Calculated properties

formula	symmetry	system	method	n at 532 nm (for ħω < direct Eg)	birefringence Δn at 532 nm for a photon energy below the direct gap
Ba3In2O6	I4/mmm	gap: HSE06, wavelength: 532, thickness: 500	r2SCAN with independent particles and HSE06's gap, at 532 nm	2.10	0.050